Calculated properties

Co6Ni3Ir [#11] by DFT-r2SCAN => resistivity × MFP, worst axis 17.0 ×10⁻¹⁶ Ω m², current spin polarization 69 %
Cr2TiSe4 [#12] by DFT-r2SCAN => resistivity × MFP, worst axis 350 ×10⁻¹⁶ Ω m², current spin polarization 100 %
Sc5TiPt6 [Immm] by DFT-r2SCAN => resistivity × MFP, worst axis 13.3 ×10⁻¹⁶ Ω m²
NiPd2Cu2 [C2/m] by DFT-r2SCAN => resistivity × MFP, worst axis 13.4 ×10⁻¹⁶ Ω m², current spin polarization 46 %
La8Rh3Ir2 [#12] by DFT-r2SCAN => resistivity × MFP, worst axis 32.0 ×10⁻¹⁶ Ω m², current spin polarization 23 %
Y6IrCu5 [#65] by DFT-r2SCAN => resistivity × MFP, worst axis 14.6 ×10⁻¹⁶ Ω m²
Hf3Ag2In3 [#71] by DFT-r2SCAN => resistivity × MFP, worst axis 34.5 ×10⁻¹⁶ Ω m²
Ni7InAs2 [#139] by DFT-r2SCAN => resistivity × MFP, worst axis 17.1 ×10⁻¹⁶ Ω m²
LaNi3P2 [#12] by DFT-r2SCAN => resistivity × MFP, worst axis 22.2 ×10⁻¹⁶ Ω m², current spin polarization 9 %
Ho6FeSb2 [#189] by r2SCAN+rVV10 => resistivity × MFP, worst axis 35.3 ×10⁻¹⁶ Ω m², current spin polarization 16 %
Ca3Au8Bi [#156] by DFT-r2SCAN => resistivity × MFP, worst axis 30.3 ×10⁻¹⁶ Ω m²
CeNpN3 [#62] by DFT-r2SCAN => resistivity × MFP, worst axis 139 ×10⁻¹⁶ Ω m², current spin polarization 100 %
Ni7Ge [#187] by DFT-r2SCAN => resistivity × MFP, worst axis 11.1 ×10⁻¹⁶ Ω m², current spin polarization 52 %
Ni2Pt6Sn [#12] by DFT-r2SCAN => resistivity × MFP, worst axis 30.6 ×10⁻¹⁶ Ω m²
La2MgPd4Si3 [#115] by DFT-r2SCAN => resistivity × MFP, worst axis 39.8 ×10⁻¹⁶ Ω m²
CrPd6Sn [#123] by DFT-r2SCAN => resistivity × MFP, worst axis 16.2 ×10⁻¹⁶ Ω m²
Hf3Mn2Ru [#65] by DFT-r2SCAN => resistivity × MFP, worst axis 25.9 ×10⁻¹⁶ Ω m², current spin polarization -20 %
Hf8C4ON3 [#166] by DFT-r2SCAN => resistivity × MFP, worst axis 17.6 ×10⁻¹⁶ Ω m²
PdCu2Au [#59] by DFT-r2SCAN => resistivity × MFP, worst axis 12.0 ×10⁻¹⁶ Ω m²
La5AgIn4 [#123] by DFT-r2SCAN => resistivity × MFP, worst axis 32.3 ×10⁻¹⁶ Ω m², current spin polarization -6 %
Rb3Li2AgF9 [#164] by DFT-r2SCAN => resistivity × MFP, worst axis 416 ×10⁻¹⁶ Ω m², current spin polarization 100 %
TiV14Cr [#65] by DFT-r2SCAN => resistivity × MFP, worst axis 11.0 ×10⁻¹⁶ Ω m², current spin polarization 15 %
LaPt3Au9 [#12] by DFT-r2SCAN => resistivity × MFP, worst axis 29.3 ×10⁻¹⁶ Ω m²
Ni3RuB2 [#12] by DFT-r2SCAN => resistivity × MFP, worst axis 20.3 ×10⁻¹⁶ Ω m²
WRh6Pt2 [#12] by DFT-r2SCAN => resistivity × MFP, worst axis 9.91 ×10⁻¹⁶ Ω m²
Ni3Cu4Zn [#12] by DFT-r2SCAN => resistivity × MFP, worst axis 15.0 ×10⁻¹⁶ Ω m²
Sc5Zr [#8] by DFT-r2SCAN => resistivity × MFP, worst axis 31.4 ×10⁻¹⁶ Ω m², current spin polarization 40 %
Sr4GaP4 [#137] by r2SCAN+rVV10 => resistivity × MFP, worst axis 46.0 ×10⁻¹⁶ Ω m²
WCrB2 [#38] by DFT-r2SCAN => resistivity × MFP, worst axis 16.0 ×10⁻¹⁶ Ω m²
NbPd2Pt2 [C2/m] by DFT-r2SCAN => resistivity × MFP, worst axis 15.8 ×10⁻¹⁶ Ω m²
Ti6VGa [#38] by DFT-r2SCAN => resistivity × MFP, worst axis 46.0 ×10⁻¹⁶ Ω m²
La8Bi5Se [#82] by r2SCAN+rVV10 => resistivity × MFP, worst axis 45.6 ×10⁻¹⁶ Ω m², current spin polarization -11 %